First-principles data

ordered Mg0.5Zn0.5Se (R-3m), -2% strain applied along the [0001] axis by DFT-PBE (remark: doubtful: the gap is so narrow that the bands may be inverted) => mh* (harmonic average over directions) 0.550 mₑ
ordered Sc0.875In0.125N (P2/m), under 12 GPa pressure by DFT-PBEsol (remark: doubtful: the gap is so narrow that the bands may be inverted) => mh* (harmonic average over directions) 0.418 mₑ
Mg2CdZnSe4 (P4mm) by RPBE+D3+U (remark: doubtful: the gap is so narrow that the bands may be inverted) => mh* (harmonic average over directions) 0.404 mₑ
spinel Sn3N4 (Fd-3m), at 3 GPa by DFT-r2SCAN (remark: doubtful) => mh* (harmonic average over directions) 0.837 mₑ
cubic LaAlO3 (Pm-3m), +0.8% biaxial strain in the (001) plane by PBEsol+D3(BJ) (remark: doubtful) => mh* (harmonic average over directions) 0.879 mₑ
InLa2O6Sc (P21/c), +1.2% (001) biaxial strain by DFT-PBEsol => mh* (harmonic average over directions) 1.201 mₑ, energy difference ΔE with respect to the unstrained lattice 3.225 meV atom⁻¹, average in-plane stress (σxx + σyy)/2 (tensile > 0) 3.172 GPa
BaPbZr2O6 (Pmm2), +1% biaxial strain in the (001) plane by LAK (remark: doubtful) => mh* (harmonic average over directions) 1.751 mₑ
ZrMoS4 (P-6m2) by GFN1-xTB (tight binding) (remark: doubtful: it relaxed to a cell whose proportions differ from the given one's by over 8%) => mh* (harmonic average over directions) 1.141 mₑ, GH 20.48 GPa, E_VRH 54.34 GPa, C11 127.7 GPa, C12 54.90 GPa